At the r²SCAN+rVV10//rev-vdW-DF2 level, solid Ti(C6H10NO2)2(OtBu)2 (C6H10NO2 has SMILES CC([O-])=CC(=O)N(C)C) (crystalline molecular solid, C2/c symmetry, primitive-cell Z = 2) (remark: the same calculation in rev-vdW-DF2 missed its lab check on differences between like compounds) shows a molar sublimation enthalpy Δ_subH_m(298 K) of 158.0 kJ/mol.
According to HSE06, Cr substituting for Si (CrSi) in sinoite (disilicon dinitride oxide) (charge -2, spin 2, about C1 symmetry, nucleus: N with 2 Si at 1.65 Å and 1 Cr at 2.02 Å, 2.02 Å from the atom with the most spin) has a p-orbital spin population in the atom's PAW sphere of -0.007 electrons.
At the r²SCAN on HSE06 geometries level, Bi on Y's site in cubic Y2O3 in Ia-3 (charge -3, spin 1/2, on the Y site with 6 O at a mean 2.28 Å, about C1 symmetry, nucleus: O with 3 Y at 2.10 to 2.27 Å, 3.2 Å from the atom with the most spin) (remark: this charge is never the stable one; in a test radical the isotropic part was over 25% off the all-electron value) shows an isotropic part of the ¹⁷O hyperfine tensor of -12.1 MHz and an anisotropic ¹⁷O hyperfine coupling constant b (A∥ = a + 2b) of -4.49 MHz.
According to r²SCAN-D4//ωB97X-D3(BJ), the product complex of the gas-phase abstraction Ru(C6H6)(chd) + O → Ru(cyclo[CH2CHCHCHCHCH])(C6H6) + OH (triplet; chd: 1,3-cyclohexadiene) (remark: not checked against measurements) has a H(298 K) − ΣH(free reactants, 298 K) of -283.4 kJ/mol.